Formula & Space group & System & observed & Functional & Calculated band gap [eV] \\
\hline
CaAg2SiSe3S & P1 & - & - & HSE06 hybrid DFT & 1.5 \\
K3WS4 & I-43m & - & - & r2SCAN+SOC & 0.0 \\
YNi4Sn & Cmmm & - & - & HSEsol & 0.0 \\
Zr3CuAu2Ga3Sn3 & P-1 & - & - & HISS & 0.0 \\
Li3PSe4 & Pmn21 & pressurized to 6 GPa & - & M06 & 3.8 \\
ordered Ge0.5Si0.5O2 & Cmmm & - & - & HSE06 hybrid DFT & 5.3 \\
ordered Ga0.75Al0.25N & Cm & - & Ga0.75Al0.25N (alloy): optical gap 4.2 eV (film, nanostructure, 10 K, approximate absorption edge, waveguide layer in GaN quantum dot heterostructure, photoluminescence excitation) & HSE06 hybrid DFT & 1.6 \\
ordered Cu2ZnSnSe3.5S0.5 & P1 & pressurized to 3 GPa & - & DFT-LDA & 0.0 \\
ScGe & Cmcm & +1.6% biaxial strain in the (001) plane, other dimensions held & - & HSE06 hybrid DFT & 0.0 \\
KTaF6 & P42/mcm & on the lattice of AgTaF6 & - & evGW0@PBEsol & 11.7 \\
ytterbium silver ruthenium silicide Yb2Ag3RuSi4 & C222 & - & - & r2SCAN meta-GGA & 0.0 \\
silver thallium bismuth oxide Ag3Tl2BiO6 & C2/m & - & - & BLYP & 1.2 \\